{"compound": "Sr2PbO4-type Cd2SnO4", "system": "Sn-site Al, sublattice concentration 1/4", "method": "DFT-HSE06", "substitution energy [eV]": -0.58}
{"compound": "Ti2BrI5", "space_group": "Amm2", "system": "Se substituting for I (site 2 of 3), 1 in 20", "method": "rVV10", "substitution energy [eV]": 0.27}
{"compound": "L12 Pt3Sn", "system": "Sn-site Mo, sublattice concentration 1/8", "method": "r²SCAN+rVV10", "remark": "doubtful: it includes the strain energy of another functional's geometry", "substitution energy [eV]": 1.34}
{"compound": "BaPt3Cu2", "space_group": "P6/mmm", "system": "Ba-site La, sublattice concentration 1/6", "method": "DFT-PBEsol", "substitution energy [eV]": -1.18}
{"compound": "Pd8Zn2P", "space_group": "P4/mmm", "system": "Zn-site Hg, sublattice concentration 1/8", "method": "DFT-PBEsol", "substitution energy [eV]": 0.65}
{"compound": "Ca2MnSbO6", "space_group": "P21/m", "system": "Mn-site Cd, sublattice concentration 1/4", "method": "r²SCAN+rVV10", "remark": "not the ground state; doubtful: it includes the strain energy of another functional's geometry", "substitution energy [eV]": 2.81}
{"compound": "GeSi3C3Sn", "space_group": "Pm", "system": "Sn-site As, sublattice concentration 1/4", "method": "r²SCAN+SOC", "substitution energy [eV]": 0.83}
{"compound": "Sr2PdIn2Sn4", "space_group": "I4/mmm", "system": "Sr-site Ba, sublattice concentration 1/8", "method": "rev-vdW-DF2", "substitution energy [eV]": -0.30}
{"compound": "ordered PtS0.25Se1.75", "space_group": "P3m1", "system": "Pt-site Sb (site 4 of 4), sublattice concentration 1/12", "method": "OFR2", "remark": "doubtful: it includes the strain energy of another functional's geometry", "substitution energy [eV]": 0.90}
{"compound": "Mo3Ir", "space_group": "Pm-3n", "system": "Ir-site Ga, sublattice concentration 1/8", "method": "vdW-DF", "remark": "doubtful: it includes the strain energy of another functional's geometry", "substitution energy [eV]": 0.06}
{"compound": "CaCuO2", "space_group": "P4/mmm", "system": "Bi substituting for Ca, 1 in 8", "method": "PET-OMAD-S (machine-learned potential)", "substitution energy [eV]": 3.95}
{"compound": "NiAs-type CoSb", "space_group": "P63/mmc", "system": "Ga substituting for Sb, 1 in 16", "method": "DFT-HSE06", "substitution energy [eV]": 0.49}
{"compound": "Y3PdAg2", "space_group": "P4/mmm", "system": "Pd-site Au, sublattice concentration 1/4", "method": "DFT-r2SCAN", "substitution energy [eV]": -0.11}
{"compound": "In2Ga4P3As3", "space_group": "P1", "system": "In-site Cd (next to 2 As and 2 P), sublattice concentration 1/4", "method": "PET-OMAD-S (machine-learned potential)", "substitution energy [eV]": 0.66}
{"compound": "Ba2P", "space_group": "Cmce", "system": "Ba-site Cs, sublattice concentration 1/16", "method": "DFT-HSE06", "substitution energy [eV]": 1.23}
{"compound": "PrNi2Ge2", "space_group": "I4/mmm", "system": "Pr-site Sr, sublattice concentration 1/5", "method": "MACE-MPA-0 (machine-learned potential)", "substitution energy [eV]": 1.03}